Computed values

bare Cu(111), tricarbonyl(trimethylenemethane)ruthenium adsorbed on a full inhibitor layer of butyl(dimethylamino)dimethylsilane (bound by SiMe2(nBu)(NMe2) → SiC8H20N* + ½ H2; 1.3 per nm²), less one molecule per cell,, 1.48 nm² cell by r2SCAN+rVV10 => shortest distance from the molecule's C to the surface's Cu 2.11 Å, height of the precursor's Ru above the undisturbed layer's top heavy atom -2.2 Å, net Bader charge of the adsorbed molecule -0.73 e